Mg8Sn3Se14 (P2/c), silver in an interstitial position; r2SCAN+rVV10; Ag-induced change in net cell magnetic moment (one atom added): 0.00 μB
PbHg6Al8Te20 (I-4), silver in an interstitial position; r2SCAN+rVV10; Ag-induced change in net cell magnetic moment (one atom added): 0.00 μB